Compound & Space group & Case & Theory & d_min(H–X) in bulk, X = any neighboring atom, charge state +1 [Å] & Löwdin charge of H in the bulk, charge state +1 [e] \\
\hline
cubic Ge & Fd-3m & H_i at the 90° Shockley partial, Burgers vector 1/6⟨112⟩, line along ⟨110⟩, glide plane (111), core structure: glide set, with the single-period reconstruction, one defect per 16.1 Å of line & r2SCAN meta-GGA & 1.66 & -0.07 \\